Calculated properties

orthorhombic VMnIrNi in Pmmm, no. 47 by DFT-r2SCAN (remark: doubtful; without LO-TO splitting) → highest phonon wavenumber at q = 0 (without LO–TO splitting) 280 1/cm
tetragonal Ti4AgAl5 in P4/mmm, no. 123 by MACE-MPA-0 (machine-learned potential) (remark: without LO-TO splitting) → highest phonon wavenumber at q = 0 (without LO–TO splitting) 287 1/cm